DFT results

We ran HSE06 on tetragonal Si<sub>9</sub>Se<sub>2</sub> in P-4m2, #115 and found that its theoretical smallest valence-to-conduction band separation at the same k-point is 0.81 eV and its theoretical band gap including spin-orbit coupling is 0.79 eV.